Calculated properties

When Zr-site In (In(Zr)) in monoclinic ZrO₂ is calculated with HSE06, the nearest-neighbor In-O distance (charge state +1) is 2.10 angstrom and the off-center displacement of In (charge state +1) is 0.22 angstrom.